The band of the scissor of NH2 bonded to Si (4 modes per cell) at the reacting site after the step N-H* + HfCl4 → N-HfCl3* + HCl on α-cristobalite SiO2(101) with 4.9 NH2 per nm² (1.6 nm² cell) was studied in GGA-PBEsol (remark: such values missed their lab check in r2SCAN+rVV10; one of several forms of this termination; the product may have lower forms), where its mean harmonic wavenumber weighted by IR intensity equals 1519 1/cm.

The band of the symmetric Si-Cl stretch of Cl bonded to Si (mixed with the motion of the slab's own bonds; Si-Si stretch of Si bonded to two Cl and two Si; one mode per cell) at the reacting site after the step SiCl2(g) → SiCl2* (at the two atoms of one dimer (bare Si and bare Si)) on clean Si(001)-(2×1) surface (simulation cell of 2.4 nm²) was studied in GGA-PBEsol (remark: the product may have lower forms; less sure, as it couples to atoms that were held), where its harmonic wavenumber equals 395 1/cm.

Within HSE06 at r2SCAN's lattice, a P-on-Si substitution adjacent to a C-on-Si substitution in β-Si3N4 (charge 0, C1 symmetry, local vibrational mode: the 2nd highest of 4, mostly of atoms other than the defect's P and C, in a phonon gap) (remark: its lab check passed, but had no case like this) is found to have a harmonic wavenumber of 835 1/cm.